* NiTi6As2 (space group P-62m): WC density of states within about 0.2 eV of the Fermi level 0.839 states/eV per atom
* ZrPt2Ni (space group P4/mmm): EAM (force field) (remark: doubtful: it relaxed to a cell whose proportions differ from the given one's by over 8%) elastic constant C44 51.24 GPa, Poisson's ratio (Hill average) 0.380, longitudinal speed of sound in a polycrystal 4.015 km/s, transverse speed of sound in a polycrystal 1.767 km/s, elastic Debye temperature 237.1 K
* Al3InS4Se2 (space group Cm): r2SCAN mean electronic relative permittivity 4.480, long-wavelength refractive index (mean over directions) 2.117
* PtAg3 (space group Pm-3m), at 2 GPa: r2SCAN lattice constant a 4.033 Å, density 13.13 g/cm³, mean distance to the nearest neighbour 2.852 Å, shortest distance from Pt to its first shell of neighbours 2.852 Å, longest distance from Pt to its first shell of neighbours 2.852 Å, change in volume -1.405 %
* PNO (space group Cc), +3% isotropic strain within the (001) plane: LDA volume 12.3 Å³/atom
* AlCuMg (space group Imma), under an applied pressure of 10 GPa: PBEsol lowest optical phonon at the zone centre (negative if imaginary) 109.7 cm⁻¹
* Ga2Ag2S3Te (space group C2): AM05 hole mass (harmonic mean over directions) 0.267 m_e
* In8As5Sb3 (space group R3m): PBEsol formation energy -0.13 eV/atom
* CdMgSr4P2As2 (space group Pm): TASK hole mass (harmonic mean over directions) 0.460 m_e
* Ba2ZnAl7 (space group P-4m2): r2SCAN (remark: doubtful) density of states within about 0.2 eV of the Fermi level 0.299 states/eV per atom
* TiTaSi4 (space group F222): r2SCAN electron-phonon coupling constant λ 0.217, electrons' mean free path at 300 K 19.74 nm
* SnAlSe2 (space group I4/mcm): MACE-MPA-0 (machine-learned potential) bulk modulus 33 GPa
* Al2In3As5 (space group R3m), under an applied pressure of 1 GPa: SevenNet-l3i5+D3(BJ) (machine-learned potential) (remark: without LO-TO splitting) highest zone-center phonon 352 cm-1
* GaRh2CaGe (space group I4mm): optB86b-vdW volume 18.0 Å³/atom
* HfSc2Te4 (space group Cmmm), -1% isotropic strain within the (001) plane: r2SCAN density of states within about 0.2 eV of the Fermi level 0.584 states/eV per atom, energy relative to the unstrained cell 1.982 meV/atom, mean in-plane stress, positive in tension -1.147 GPa
* Zn6CdSe7 (space group R3m): HSE06 calculated smallest direct gap 2.027 eV
* ZnPd2V (space group P4/mmm), at the lattice parameters of VNi2Zn: HSE06 lowest optical phonon at the zone centre (negative if imaginary) 144.1 cm⁻¹
* PtSnO4 (space group Fdd2): PBEsol formation energy -1.17 eV/atom
* Hf2NaN3 (space group P-3m1), +0.5% isotropic strain within the (0001) plane: M06 calculated smallest direct gap 4.519 eV
* In4P3Sb (space group Amm2), +1.5% (100) biaxial strain, out-of-plane dimension fixed: r2SCAN (remark: without LO-TO splitting) highest zone-center phonon 295 cm-1
* YNaOS (space group R-3m), on the lattice of YAgOS: HSE06 calculated band gap 4.13 eV
* AuRu2Y3 (space group P4/mmm), uniaxial [100] strain of +3%: r²SCAN+rVV10 calculated band gap 0.00 eV
* SnCuYSe2S (space group Cc), -1.2% isotropic strain within the (100) plane: r2SCAN calculated band gap 1.50 eV
* SnAg2GeBr6 (space group R3), uniaxial [0001] strain of -4.5%, laterally clamped: r²SCAN+SOC energy relative to the unstrained cell 2.991 meV/atom, uniaxial stress, positive in tension -0.678 GPa